Calculated properties

According to a mean-field microkinetic model on r2SCAN+rVV10//rev-vdW-DF2 (worse than guessing on published processes), thermal ALD of TaN on N-terminated ε-TaN(10-11) from TaCl5, then (CH3)2NNH2 (doses: 10 Pa for 2 s then 100 Pa for 10 s, with 5 s purges) (remark: this model missed its lab check; the model lacks some of a nitride's states, so a lack of growth may be false; saturation is unsure, as dense layers rebuild the surface; no growth of TaN, with solid C favoured; that may be false, as this functional puts deposition too far uphill) has a net growth per cycle of nitrogen at a deposition temperature of 100 °C of 0.00 atoms/nm², a net growth per cycle of tantalum at a deposition temperature of 100 °C of 0.00 atoms/nm², a net growth per cycle of nitrogen at a deposition temperature of 200 °C of 0.00 atoms/nm², a net growth per cycle of tantalum at a deposition temperature of 200 °C of 0.00 atoms/nm², a net growth per cycle of nitrogen at a deposition temperature of 400 °C of 0.012 atoms/nm² and a net growth per cycle of tantalum at a deposition temperature of 400 °C of 0.011 atoms/nm².